Simulation summary

According to r2SCAN on HSE06 geometries, B incorporated on the C sublattice in 4H-silicon carbide (4H polytype, charge 0, spin 1/2, on the quasi-cubic site of C, about C1 symmetry) has a net spin on all the B atoms of 0.29 electrons, a net spin on all the C atoms of 0.53 electrons and a net spin on all the Si atoms of 0.17 electrons.

At the rev-vdW-DF2//r2SCAN+rVV10 level, the reaction NH2(surface) + HF(g) → F(surface) + NH3(g) on (0001) surface of β-Si$_3$N$_4$ bearing 6.0 NH$_2$ and 6.0 NH per nm², after 0.7 NH$_2$ per nm² were replaced by F (1.50 nm² cell) (remark: not checked against measurements) shows a mean reaction energy (from zero up to this coverage) of -0.94 eV.

At the DD-r2SCAN level, a pair made of an Al substitutional and an Au substitutional in diamond cubic silicon (net spin 2 μB at charge 0 and 1 μB at charge -1) (remark: the spin is unsure; such values missed their lab check) shows a relaxation energy (charge 0, from the geometry of charge -1) of 0.13 eV, a Huang Rhys factor (charge 0, from the geometry of charge -1) of 8.6, an effective phonon energy (charge 0, along the 0/-1 configuration coordinate) of 15 meV, a relaxation energy (charge -1, from the geometry of charge 0) of 0.13 eV, a Huang Rhys factor (charge -1, from the geometry of charge 0) of 8.8 and an effective phonon energy (charge -1, along the 0/-1 configuration coordinate) of 15 meV.

According to LAK on r2SCAN geometries, an O atom (bonded to 1 Ga and 2 Zn; 3.24 Å from the defect) at an O vacancy (charge 0; the missing O was bonded to 1 Ga and 2 Zn; nearest metals Zn at 1.4 Å, Ga at 1.5 Å, Zn at 2.2 Å, Ga at 3.2 Å and Ga at 3.5 Å) in amorphous oxide of Ga and Zn in the atomic ratio 1:2 (remark: such values missed their lab check; a learned potential made the glass) has a quadrupole coupling C_Q of ¹⁷O of 4.24 MHz.

At the HSE06 ΔSCF on r2SCAN+rVV10 geometries level, a C atom (in C3H9OSi; bonded to 3 H and O) of the adsorbed product of the step O-SiMe3* + H2O2 → O-SiMe2(OMe)* + H2O (earlier: SiMe3(NMe2) binds at O-H and loses NMe2 as HNMe2) on α-cristobalite SiO$_2$ (101) with silanol number α$_{OH}$ = 4.9 nm⁻² (single silanols) (coverage 0.61 per nm²) (remark: not checked against measurements; the product may have lower forms) shows a core-level C 1s binding-energy shift (relative to C bonded to 3 H and Si in gaseous SiMe3(NMe2)) of 2.53 eV.

At the ωB97M-V/SMD//B3LYP-D4 level, the aqueous reaction H2O + Ge(GeH3)3(OGeH3) → GeH3(OH) + Ge(OH)(GeH3)3 (undissociated molecules at 1 mol/L in pure water, no explicit solvent) (remark: checked against only a few measurements) shows a Gibbs energy of reaction at 25 °C of -5.0 kJ/mol and an electronic energy of reaction of 12.6 kJ/mol.

According to LDA on r2SCAN+rVV10 geometries, a ferroelectric Pca2_1 ZrO$_2$(001) film sandwiched between Ru(0001) electrodes under short-circuit conditions (8 cation planes thick, hcp Ru strained to fit the film, abrupt single-domain model, polarization counted from cubic fluorite) (remark: not checked against measurements; the electrode is strained by up to 5.5%) has an out-of-plane electric field in the film (negative if it opposes the polarization) of 0.9 MV/cm.

According to r2SCAN+rVV10, the reaction butanal → C4H8O* (in which its C bonds to the surface's N) on clean TiN(100) (1.16 nm² cell) has a C-N distance at the transition state (a bond that the reaction forms) of 2.08 Å and a lower bound on the transition state's imaginary frequency of 239 cm-1.